DFT results

formula, space group, theory, result
CsCuScCl5, C2/c, r2SCAN+rVV10, average Cs Bader charge 0.87 e; average Cu Bader charge 0.70 e; average Sc Bader charge 2.00 e; average Cl Bader charge -0.71 e
triclinic Li5Ca9(BO3)7F2, P1, DFT (r2SCAN), average Li Bader charge 0.90 e; average Ca Bader charge 1.62 e; average B Bader charge 2.40 e; average O Bader charge -1.62 e; average F Bader charge -0.89 e
hexagonal MgAg2In, P6_3/mmc, DFT (r2SCAN), average Mg Bader charge 1.56 e; average Ag Bader charge -0.86 e; average In Bader charge 0.17 e
triclinic NaCuZr2F11, P-1, r2SCAN+U, average Na Bader charge 0.92 e; average Cu Bader charge 1.50 e; average Zr Bader charge 2.90 e; average F Bader charge -0.75 e
hexagonal Zr5Si3N, P6_3/mcm, DFT (r2SCAN), average Zr Bader charge 1.44 e; average Si Bader charge -1.80 e; average N Bader charge -1.81 e
cubic BaLaMnH6, F-43m, DFT (r2SCAN), average Ba Bader charge 1.34 e; average La Bader charge 1.80 e; average Mn Bader charge 0.47 e; average H Bader charge -0.60 e
tetragonal Ba2MgGa3Ge4, P-4m2, DFT (r2SCAN), average Ba Bader charge 1.25 e; average Mg Bader charge 1.48 e; average Ga Bader charge 0.01 e; average Ge Bader charge -1.00 e
orthorhombic Cs2KGeBr5, Cmc2_1, r2SCAN+rVV10, average Cs Bader charge 0.84 e; average K Bader charge 0.85 e; average Ge Bader charge 0.98 e; average Br Bader charge -0.70 e